Simulation summary

With r²SCAN, we obtain for Mg₅SeS₄ (I4/mmm, #139) a 1D u_rms(Mg) at 0 K of 0.060 Å, a 1D u_rms(Se) at 0 K of 0.041 Å and a 1D u_rms(S) at 0 K of 0.051 Å.

Calculations on MgCo2S4 (Fd-3m) with r²SCAN yield a 1D u_rms(Mg) at 0 K of 0.054 Å, a 1D u_rms(Co) at 0 K of 0.037 Å and a 1D u_rms(S) at 0 K of 0.046 Å.

With r²SCAN, we obtain for GdSF (P4/nmm) a 1D u_rms(Gd) at 0 K of 0.032 Å, a 1D u_rms(S) at 0 K of 0.048 Å and a 1D u_rms(F) at 0 K of 0.060 Å.

Calculations on CrSnAsO₆ (P4₂nm, #102) with r²SCAN+U yield a 1D u_rms(Cr) at 0 K of 0.035 Å, a 1D u_rms(Sn) at 0 K of 0.029 Å, a 1D u_rms(As) at 0 K of 0.030 Å and a 1D u_rms(O) at 0 K of 0.051 Å.

Calculations on CaAl₆(SO₄)₄(OH)₁₂ (R3̄m, #166) with r²SCAN+rVV10 yield a 1D u_rms(Ca) at 0 K of 0.059 Å, a 1D u_rms(Al) at 0 K of 0.045 Å, a 1D u_rms(H) at 0 K of 0.134 Å, a 1D u_rms(S) at 0 K of 0.040 Å and a 1D u_rms(O) at 0 K of 0.056 Å.

Calculations on ZrTi₂Ga₄ (I4/mmm, #139) with r²SCAN yield a 1D u_rms(Zr) at 0 K of 0.039 Å, a 1D u_rms(Ti) at 0 K of 0.041 Å and a 1D u_rms(Ga) at 0 K of 0.042 Å.

Calculations on GdLu₃S₆ (P2₁/m, #11) with r²SCAN yield a 1D u_rms(Gd) at 0 K of 0.035 Å, a 1D u_rms(Lu) at 0 K of 0.034 Å and a 1D u_rms(S) at 0 K of 0.049 Å.

Calculations on Na4OBr2 (I4/mmm) with r²SCAN yield a 1D u_rms(Na) at 0 K of 0.076 Å, a 1D u_rms(O) at 0 K of 0.061 Å and a 1D u_rms(Br) at 0 K of 0.055 Å.